Simulation summary

crystal & space group & case & method & remark & result & measured \\
\hline
Zn3SSe2 & Cmc21 & (100) surface, 11.7 Å film & r²SCAN & - & calculated E_gap 2.65 eV & - \\
Ge2NiZnZr2 & Immm, no. 71 & - & GGA-PBEsol & - & D(E) averaged from about 0.2 eV below to about 0.2 eV above E_F 0.409 states/eV per atom & - \\
ordered NiSi0.5Ge0.5 & Pmc21, no. 26 & - & GGA-PBE & - & volume per atom 13.0 Å3/atom & - \\
La3Sc & Imm2 & (100) surface, 5.4 Å film & AM05 & - & workfunction 1.97 eV & - \\
CoNi3Si8 & Pm-3m, no. 221 & V_Si (q = 0), cell size N_atoms = 24 & SCAN & - & D(E) averaged from about 0.4 eV below to about 0.4 eV above E_F 0.255 states/eV per atom & - \\
MoNbS2Se2 & P3m1, no. 156 & W_Mo, on 1 of 4 sublattice sites & RPBE & doubtful: it includes the strain energy of another functional's geometry & energy of substitution 0.27 eV & - \\
CoGa2O4 & I41/amd, no. 141 & Sb_Co, on 1 of 4 sublattice sites & GGA-PBE & - & lattice constant a 6.077 Å; lattice parameter c 8.558 Å; ⟨d⟩ from the doped site to its 4 NNs 2.150 Å; ΔV_atom/V_atom 4.836 % & - \\
CoNiSi4 (001) surface & C2/m, no. 12 & 6.4 Å thick film & LDA & - & workfunction 5.09 eV & - \\
SeZn & - & (10-10) surface slab, t ≈ 10 Å, outermost Se atoms replaced with O & HSE & - & calculated E_gap 2.16 eV & - \\
ordered TiS0.5Se1.5 & P3m1, no. 156 & H_i (q = 0), cell size N_atoms = 24 & LDA & - & D(E) averaged from about 0.4 eV below to about 0.4 eV above E_F 0.349 states/eV per atom & - \\
rock-salt MgSe (110) surface & Fm-3m, no. 225 & 11.7 Å thick film & GGA-PBEsol & - & CBM depth below vacuum 3.82 eV & - \\
A15 Ta (001) surface & - & 3.3 Å thick film & GGA-PBEsol & - & surface energy σ 3.02 J m⁻² & Ta (phase not stated): mean surface energy = 2.5 J/m² (at melting point) \\
BiInO3 & Pnma & (100) surface, 12.2 Å film & GGA-PBEsol & - & valence band maximum below the vacuum level 5.90 eV & - \\
ordered PbS0.5Se0.5 & R-3m, no. 166 & P_S, on 1 of 7 sublattice sites & GGA-PBE & - & lattice constant a 4.317 Å; lattice parameter c 21.08 Å; ⟨d⟩ from the doped site to its 6 NNs 2.941 Å; ΔV_atom/V_atom -0.657 % & - \\
AuAgIn & R3m & - & LDA & - & D(E) averaged from about 0.2 eV below to about 0.2 eV above E_F 0.295 states/eV per atom; mean Fermi velocity ⟨v_F⟩ 10.44 10⁵ m/s & - \\
YScTa2O8 & P2 & - & SevenNet-0 (machine-learned potential) & - & E_f -3.26 eV atom⁻¹ & - \\
Ga3Ti & - & (100) surface slab, t ≈ 8 Å, outermost Ga atoms replaced with Si & GGA-PBEsol & - & mean nearest-neighbour distance 2.596 Å; thickness between the outermost atoms 5.840 Å; separation between a replacement atom and the closest atom in the rest of the thin film 2.565 Å & - \\
ordered Ge1.5Si1.5C & Pmm2, no. 25 & B_Ge (site 5 of 6), doped with 8.33% boron & GGA-PBEsol & doubtful: the average over energy may be far from the value at the Fermi level itself, and can even change the other way & D(E) averaged from about 0.4 eV below to about 0.4 eV above E_F 0.138 states/eV per atom & - \\
AuCs2CuO2 (010) surface & C2/m, no. 12 & 5.8 Å thick film & r²SCAN & - & calculated E_g (direct) 1.190 eV & - \\
ordered WGe0.5Si0.5 (11-20) surface & P-6m2, no. 187 & 4.7 Å thick film & GGA-PBEsol & - & mean nearest-neighbour distance 2.467 Å; slab thickness between the outermost nuclei 3.908 Å; minimum atomic pair distance r_min 2.384 Å & - \\
MgCdSe2 & R-3m & (11-20) surface, 7.9 Å film & SevenNet-0 (machine-learned potential) & - & surface energy σ 0.43 J m⁻² & - \\
AlAs6Ga4In & Cm, no. 8 & - & LDA & doubtful: it includes the strain energy of another functional's geometry & E_f -0.33 eV atom⁻¹ & - \\
Cu2GaInO4 & P-3m1, no. 164 & Hg_Ga, on 1 of 4 sublattice sites & GGA-PBEsol & - & calculated largest eigenvalue gap in the neighborhood of the Fermi level 0.362 eV; calculated energy gap between occupied and unoccupied states 0.000 eV & - \\
Al6PdZn & Pmmm, no. 47 & O_i (q = 0), 32-atom host supercell, chemical potentials taken from the elemental phases & GGA-PBEsol & - & defect formation energy -3.52 eV & - \\
Al2GaInP4 & P-42m, no. 111 & V_In (q = 0), cell size N_atoms = 32 & GGA-PBE & doubtful: the moment doesn't fit the electron count, so bands are partly filled on this k-mesh & net spin magnetisation per cell 1.889 Bohr magnetons; largest local spin magnetic moment μ_spin 0.173 Bohr magnetons & - \\
thortveitite-type In2O7Si2 & - & - & SevenNet-0 (machine-learned potential) & - & E_f -2.28 eV atom⁻¹ & - \\
GeSiTi (100) surface & Fdd2, no. 43 & 7.3 Å thick film & GGA-PBE & doubtful: it includes the strain energy of another functional's geometry & surface energy σ 1.77 J m⁻² & - \\
ordered Sn0.5Si0.5O2 (100) surface & P-421m, no. 113 & 4.5 Å thick film & GGA-PBE & - & valence band maximum below the vacuum level 7.77 eV & - \\
MoPO5 & P4/n & neutral O vacancy (1-fold site), 28-atom cell & GGA-PBEsol & - & net spin magnetisation per cell 6.002 Bohr magnetons; largest local spin magnetic moment μ_spin 1.977 Bohr magnetons & - \\
BiSbSeTe2 & P2/m, no. 10 & 2D sheet, 1 layer thick & r²SCAN & - & valence band maximum below the vacuum level 5.29 eV & - \\
rock-salt ClK (110) surface & - & 13.3 Å thick film & r²SCAN & - & mean nearest-neighbour distance 3.091 Å; slab thickness between the outermost nuclei 11.05 Å; minimum atomic pair distance r_min 3.060 Å & - \\
Mo2P4TaW & Pmm2, no. 25 & - & r²SCAN & - & E_f -0.70 eV atom⁻¹ & - \\